Computed values

According to DD-RSH-CAM, the point defect Ar<sub>i</sub> in alpha-germanium monoselenide [No. 62] (remark: this charge state isn't settled) has a nearest-neighbor Ar-Ge distance (charge state +1) of 2.80 Å.